When triclinic ordered HfPt2Se4Te0.5S1.5 (P1) is calculated with rev-vdW-DF2, the mass density is 8.092 g/cm3, the mean nearest-neighbour (NN) spacing is 2.509 angstrom, the unit-cell edge length a is 7.023 angstrom, the b lattice parameter is 7.025 angstrom, the lattice parameter c is 9.423 angstrom and the avg. distance from Te to its 3 NNs is 2.837 angstrom.
When monoclinic CdBe2Se3 (Cc) is calculated with MS0, the harmonic mean of the directional hole effective masses is 0.461 m_0.
When monoclinic ordered Mg0.25Cd0.75S0.25Se0.75 (Cm) is calculated with r2SCAN+D3(BJ) (remark: doubtful: it includes the strain energy of another functional's geometry), the E_form is -0.93 eV per atom.
We ran r²SCAN on hexagonal YRhZn(10-10) surface (P-62m) (18.3 Å film) and found that its surface formation energy is 1.45 J m-2.
We ran r2SCAN+D3(BJ) on La5Sn3O (P63/mcm) and found that its D(E) averaged from about 0.4 eV below to about 0.4 eV above E_F is 0.540 states/eV per atom.
We ran r²SCAN on Ba2Au3Si (Pmm2) and found that its D(E) averaged from about 0.4 eV below to about 0.4 eV above E_F is 0.522 states/eV per atom.
We ran SevenNet-l3i5 (machine-learned potential) on orthorhombic Ti5In (Amm2) and found that its G_VRH is 19.99 GPa, its polycrystalline Young's modulus (Hill) is 56.46 GPa, its Voigt-Reuss-Hill Poisson ratio ν_VRH is 0.413, its longitudinal wave speed c_L in a polycrystal is 4.986 km/s, its transverse sound velocity v_t of the polycrystalline aggregate is 1.923 km/s and its θ_D from elastic constants is 247.1 K.
We ran r²SCAN on hexagonal Y3MnAl3Ge2 (P-62m) (remark: doubtful) and found that its E_form is -0.72 eV per atom.
We ran EV93 on an iron substitutional on vanadium (Fe_V) in trigonal VPt2S6 (P-3m1) (1 in 4) and found that its D(E) averaged from about 0.4 eV below to about 0.4 eV above E_F is 0.348 states/eV per atom, its electron spin polarization in an energy window around E_F is 31.06 %, its total spin moment per cell is 5.686 Bohr magnetons and its highest spin moment of any atom is 2.590 Bohr magnetons.
We ran r²SCAN on hexagonal ThCd2(10-11) surface (P6/mmm) (8.0 Å film) and found that its electron work function is 3.57 eV.
When monoclinic Pt8AgPd3Ge4 (Cm) is calculated with r²SCAN, the D(E) averaged from about 0.4 eV below to about 0.4 eV above E_F is 0.316 states/eV per atom and the mixing energy relative to Pt2PdGe and Pt2AgGe in the C2/m structure is 1.813 meV per atom.
We ran GGA-PBEsol on orthorhombic BaSnS3(001) surface (Pnma) (21.8 Å film) and found that its conduction band minimum below the vacuum level is 4.02 eV.